DFT results

InGaZnO<sub>4</sub> (amorphous, quench rate = 3 K/ps), O atom (bonded to 2 In and 2 Zn; to 1 In and 2 Zn without the defect; 4.00 Å from the defect) at an O vacancy (charge 0; the missing O was bonded to 2 Ga and 1 Zn; nearest metals Ga at 1.4 Å, Zn at 1.4 Å, Ga at 2.1 Å, Zn at 3.5 Å and Zn at 3.6 Å) by DFT (r2SCAN) (remark: not checked against measurements; a learned potential made the glass; with the core hole its sign may differ) -> initial-state O 1s core-level shift (CLS) from the mean O binding energy in the defect-free film -0.23 eV, defect-induced initial-state shift in the O 1s binding energy of the same atom 0.13 eV